Calculated properties

r2SCAN meta-GGA run on tetragonal RhSbO4 (I4_1md) finished: volumetric mass density = 7.141 g/cm^3, average nearest-neighbour interatomic distance = 1.985 Å, a = 6.553 Å, lattice parameter c = 6.252 Å, average distance from the Sb site to its 6 nearest neighbors = 1.994 Å
DFT (PBEsol) run on orthorhombic InBAl2Sb4 (Pmm2) finished: volumetric mass density = 5.087 g/cm^3, average nearest-neighbour interatomic distance = 2.499 Å, a = 4.205 Å, unit-cell parameter b = 8.550 Å, lattice parameter c = 6.053 Å, average distance from the B site to its 4 nearest neighbors = 2.359 Å